compound & symmetry & system & functional & remark & result \\
\hline
monoclinic B$_{4}$C & Cm & P$_{\mathrm{i}}$ center & r²SCAN with HSE06 band edges & a lower state may be missing; the host's gap may be too narrow & transition level ε(1+/0) measured from the VBM 1.35 eV; transition level ε(1+/0) measured down from the CBM 2.45 eV \\
alpha-Al$_{2}$O$_{3}$ & - & Zn$_{\mathrm{Al}}$-Y$_{\mathrm{Al}}$, charge +2, spin 3/2, about C1 symmetry, nucleus: Zn with 4 O at 1.88 to 2.05 Å, part of the defect, 2.49 Å from the atom with the most spin & HSE06 & the ground state is unsure & C$_{Q}$(⁶⁷Zn) 34.5 MHz; electric field gradient asymmetry parameter 0.17; spin-up minus spin-down electron count in the atom's Voronoi cell 0.020 electrons; PAW-sphere s spin population of the atom -0.007 electrons; spin-up minus spin-down p occupation in the atom's PAW sphere -0.010 electrons; N$_{d}$↑ − N$_{d}$↓ in the atom's PAW sphere 0.036 electrons \\